Computed values

Calculations on CeRuAsO [P4/nmm, tetragonal] with DFT-HSE06 yield a net magnetic moment of 0.26 μB/atom.
With DFT-r2SCAN, we obtain for a film, in (110) orientation, of TiCo2Si (thickness ~8 Å, Ni replacing the outermost Co atoms) (remark: doubtful) a net magnetic moment of 0.25 μB/atom.
Calculations on the (10-11) facet of Mn3Sn2 [R-3m, rhombohedral] (8.9 Å slab) with DFT-r2SCAN (remark: not the ground state) yield a net magnetic moment of 2.26 μB/atom.
Calculations on CoPtCu [P4mm, tetragonal] with DFT-PBEsol yield a net magnetic moment of 0.62 μB/atom.
With DFT-PBEsol, we obtain for the (100) facet of FePt3 [I4/mmm, tetragonal] (7.7 Å slab) a net magnetic moment of 1.01 μB/atom.
With WC, we obtain for CoPt2Cu4 [Immm, orthorhombic] a net magnetic moment of 0.29 μB/atom.
With DFT-HSE06, we obtain for the (010) facet of VNbO4 [C2/c, monoclinic] (10.0 Å slab) a net magnetic moment of 0.33 μB/atom.
Calculations on Co5PdNi6 [Cmmm, orthorhombic] with DFT-HSE06 yield a net magnetic moment of 1.26 μB/atom.
Calculations on a sheet of Mo2VSe5Te [Cm] (1 layer) with r2SCAN+D3(BJ) yield a net magnetic moment of 0.11 μB/atom.
Calculations on UPd2Ge2 [I4/mmm, tetragonal] with DFT-r2SCAN (remark: not the ground state) yield a net magnetic moment of 0.53 μB/atom.
With DFT-r2SCAN, we obtain for AgNiO2 [C2/c] a net magnetic moment of 0.25 μB/atom.
With HISS, we obtain for the (010) facet of CoCu2Al4 [Cm, monoclinic] (5.5 Å slab) a net magnetic moment of 0.22 μB/atom.
Calculations on CrRh3 [P63/mmc, hexagonal] with DFT (LDA) (remark: doubtful) yield a net magnetic moment of 0.07 μB/atom.
With DFT-PBEsol, we obtain for Fe2Co4NiPd3 [P1] a net magnetic moment of 1.37 μB/atom.
With BEEF-vdW, we obtain for the (110) facet of VSnO4 [I41md, tetragonal] (13.9 Å slab) a net magnetic moment of 0.16 μB/atom.
Calculations on the (001) surface of MoFe4 [I4/mmm] (14.5 Å film) with TASK (remark: doubtful) yield a net magnetic moment of 2.22 μB/atom.